DFT results

rev-vdW-DF2 on r2SCAN+rVV10 geometries run on H-containing amorphous SiOCN (11 at.% H, simulated as Si40O40N18C10H14), one triplet O2 molecule, guest in the most stable position of one cell, its centre 2.92 Å from the nearest atom of the empty glass, nearest guest–host pair O–H at 2.56 Å (remark: not checked against measurements; the glass is a bond-switching model; the search can miss sites where the gas takes an electron or reacts) finished: energy of solution from the gas phase (negative if energetically favourable) = -0.30 eV